Computed values

HfPt3Se6Te2 (P3m1), neutral Pt vacancy (site 3 of 3), 36-atom cell | r2SCAN+D3(BJ) | mean outward shift of the defect site's first shell of neighbours 0.093 Å | largest shift of a host atom 0.251 Å
SrAu2In (P63/mmc) | MACE-MPA-0 (machine-learned potential) (remark: without LO-TO splitting) | highest zone-center phonon frequency 118 cm-1
Mg2ZrTi (P4mm), (110) surface, 10.5 Å film | SCAN+rVV10 | density of states within about 0.2 eV of the Fermi level 1.124 states/eV per atom
tetragonal KCaAs (potassium calcium arsenide) (P4/nmm, no. 129), (100)-oriented surface, 5.1 Å slab | DFT (LDA) | ionization energy 2.78 eV
hexagonal Mg3Y3CuGe2 (magnesium yttrium copper germanide) (P-62m, no. 189) | r2SCAN+D3(BJ) (remark: doubtful) | density of states within about 0.2 eV of the Fermi level 0.231 states/eV per atom
MnAg2Au6Cu2 (C2/m) | DFT-HSE06 (remark: doubtful: it includes the strain energy of another functional's geometry) | formation energy -0.09 eV/atom
orthorhombic Ge3O4 (Pbam, no. 55) | DFT (LDA) | calculated band gap 1.59 eV
tetragonal Zn3Se2Te (I-4m2, no. 119), (100)-oriented surface, 8.2 Å slab | DFT (LDA) | ionization energy 5.45 eV
tetragonal RaSr2F6 (radium strontium fluoride) (I4/mmm, no. 139), (100)-oriented surface, 6.3 Å slab | DFT-HSE06 | calculated band gap 6.75 eV
monoclinic CsNaCdO2 (cesium sodium cadmium oxide) (C2/c, no. 15) | DFT-r2SCAN | formation energy -1.35 eV/atom
tetragonal YPt2Cu intermetallic (P4/mmm, no. 123), neutral Cu_Y, supercell of 32 atoms | DFT-r2SCAN | density of states within about 0.4 eV of the Fermi level 0.213 states/eV per atom
rhombohedral Ag3Al4 intermetallic (R-3m, no. 166) | EAM (force field) (remark: doubtful: it relaxed to a cell whose proportions differ from the given one's by over 8%) | bulk modulus 98 GPa